Computed values

formula & symmetry & method & result & lab value \\
\hline
TiVSi4 & F222 & DFT-PBEsol & mass density 4.47 g/cm3; density of states at the Fermi energy 0.32 per eV per atom & - \\
KTm2PS2 & P-3m1, trigonal & DFT-r2SCAN & mass density 5.47 g/cm3; energy relative to competing phases 7 meV/atom & - \\
PdCuZn$_{2}$ & Fm$\bar{3}$m, No. 225 & DFT-PBE & mass density 9.02 g/cm3; energy relative to competing phases 23 meV/atom; E$_{coh}$ 2.67 eV atom⁻¹; density of states at the Fermi energy 0.32 per eV per atom & - \\
HfRuGe & P$\bar{6}$2m, No. 189 & DFT-r2SCAN & mass density 12.04 g/cm3; energy relative to competing phases 20 meV/atom; E$_{coh}$ 6.31 eV atom⁻¹; density of states at the Fermi energy 0.36 per eV per atom & - \\
Ni4PdInP & P4/mmm & DFT-r2SCAN & mass density 9.00 g/cm3; energy relative to competing phases 31 meV/atom; E$_{coh}$ 4.46 eV atom⁻¹; density of states at the Fermi energy 0.20 per eV per atom & - \\
B2 ScAu & - & DFT-r2SCAN & mass density 10.37 g/cm3; energy relative to competing phases -51 meV/atom; E$_{coh}$ 4.58 eV atom⁻¹; density of states at the Fermi energy 0.59 per eV per atom & - \\
ThAuSn & Imm2 & DFT-r2SCAN & mass density 12.11 g/cm3; energy relative to competing phases 52 meV/atom; E$_{coh}$ 4.91 eV atom⁻¹; density of states at the Fermi energy 0.35 per eV per atom & - \\
ZnIn$_{2}$S$_{4}$ & P3m1, No. 156 & r²SCAN+rVV10 & mass density 4.42 g/cm3; energy relative to competing phases 78 meV/atom; E$_{coh}$ 3.51 eV atom⁻¹ & ZnIn2S4 ((III)a layered polytype, R3m): density = 4.42 g/cm³ \\